Calculated properties

Compound & System & Functional & Remark & Result \\
\hline
NiCp(NO) adsorbed on Ni/Si-terminated NiSi(111) precovered with 2.6 Si per nm² & 1.16 nm² cell & rev-vdW-DF2 & an adsorbed state may be short-lived & nearest-neighbour Ni_ads–Si_surf distance 2.37 Å; shortest bond from adsorbate Ni to surface Ni 2.60 Å; nearest-neighbour N_ads–Si_surf distance 1.81 Å; nearest-neighbour O_ads–Si_surf distance 1.78 Å; max. Ni-C bond length (adsorbate) 2.16 Å; largest C-C bond length inside the adsorbate 1.45 Å \\
atomic Ni adsorbed on Ni-terminated δ-Ni2Si(100) (axes b < a < c) precovered with 8.6 SiCl per nm² & 1.05 nm² cell & rev-vdW-DF2 & the layer rearranges into a lower form than its reference & nearest-neighbour Ni_ads–Si_surf distance 2.26 Å; shortest bond from adsorbate Ni to surface Ni 2.51 Å \\